DFT results

Co₂Pt₂NiAl intermetallic, (010) thin film, about 7 Å thick (on the ordered crystal's own axes), with Fe for the outermost Al | LDA | net magnetic moment 0.97 μB/atom
Fe7Co in I4/mmm | r²SCAN | net magnetic moment 2.53 μB/atom
Fe₃Al₂ intermetallic in Fdd2, No. 43, (010) face, 9.2 Å film | r²SCAN | net magnetic moment 1.42 μB/atom
Mn₃GeC in I4/mcm, No. 140 | BEEF-vdW | net magnetic moment 0.89 μB/atom